Within DFT (r2SCAN), an O atom (bonded to 3 Ga and 1 Zn; to 2 Ga and 1 Zn without the defect; 2.80 Å from the defect) at interstitial H (charge -1; as a hydroxyl; nearest metals Ga at 2.4 Å, Ga at 2.6 Å, Ga at 2.9 Å, Zn at 3.0 Å and Ga at 3.1 Å) in gallium zinc oxide (amorphous, 2 Ga per 1 Zn) (remark: such values missed their lab check; a learned potential made the glass; metals trap two of the electrons) is found to have a C_Q (e²qQ/h) of ¹⁷O of 2.26 MHz and an asymmetry parameter η of the electric field gradient tensor of 0.29.